nickel (Ni); r2SCAN; DOS near EF (about ±0.2 eV): 1.307 states/eV per atom; mean carrier speed at the Fermi energy: 3.365 10⁵ m/s; electron spin polarization in an energy window around EF: -78.15 %; largest local spin magnetic moment μ_spin: 0.737 μ_B [experiment: ordered moment 0.6 μB (fcc, for Ni, 0 K, neutron diffraction)]
Co6Nb7 (R-3m, #166), at 8 GPa; r2SCAN; a-axis length: 4.896 Å; unit-cell parameter c: 25.57 Å; crystallographic density Dx: 9.419 g/cm3; average nearest-neighbor distance: 2.499 Å; minimum distance from Nb to its nearest neighbors: 2.472 Å; maximum first-shell bond length around niobium: 3.108 Å
Be3Pb3S2Se4 (Cm, #8); HSE06 (remark: doubtful: the k-mesh, or the interpolation on it, may be too coarse); spectral reflectance at 589 nm: 27.25 %; 589 nm refractive index: 3.182; extinction coefficient k at 589 nm: 0.087
Br6PdS2 (P-1, #2), on the lattice of PdSe2Br6; rVV10 (remark: doubtful); hole effective mass (harmonic mean over directions): 1.660 mₑ
Ba2N2Ni (I4/mmm, #139); PET-OMat-S (machine-learned potential); enthalpy of formation: -0.43 eV per atom
Hg4Se2Te5Zn3 (R3m, #160), +3% shear strain between [1-100] and [0001]; BEEF-vdW; strain energy per atom: 1.168 meV/atom; tangential stress: 0.383 GPa
C5Nb2Si2Ti (P3m1, #156); WC; DOS near EF (about ±0.2 eV): 0.409 states/eV per atom
Ga2Nb3Ru3 (R3m, #160); PET-MAD-S 1.6 (machine-learned potential); lowest zone-centre optic mode frequency (negative when imaginary): 108.2 cm^-1
CaCu2O3 (Pmmn); LDA; DOS near EF (about ±0.4 eV): 0.280 states/eV per atom
CaSnC2O6 (R-3), +3% biaxial strain in the (0001) plane; MGGAC (remark: doubtful); me*: 1.51 mₑ
Cr3Hf2N6Nb (P3m1, #156), at 5 GPa; HSEsol; theoretical energy band gap: 0.00 eV
RhRuTi4 (P4/mmm, #123), on the lattice of Zr4RuRh; r2SCAN; DOS near EF (about ±0.2 eV): 1.073 states/eV per atom